Computed values

With r²SCAN, we obtain for Ti at the [1-10] Σ11 (113) symmetric tilt grain boundary in bcc Mo (substituting for Mo 3.8 Å from the boundary plane, one solute atom per 0.99 nm²) (remark: this method missed its lab check) an impurity segregation energy with respect to the substitutional position in bulk Mo (negative = attractive) of 0.09 eV.